We ran optPBE-vdW on strontium hafnium oxide (SrHfO₃) [Cmcm, orthorhombic] (ε_biax = -1.5% in the (010) plane) and found that its ΔE vs. the undeformed cell is 5.180 meV per atom and its mean in-plane stress σ_∥ (positive = tensile) is -3.742 GPa. We ran PET-OMat-S+D3(BJ) (machine-learned potential) on zirconium selenide (ZrSe₂) [R3̄m, rhombohedral] (ε_biax = -1.5% in the (0001) plane) and found that its ΔE vs. the undeformed cell is 4.449 meV per atom and its mean in-plane stress σ_∥ (positive = tensile) is -1.902 GPa.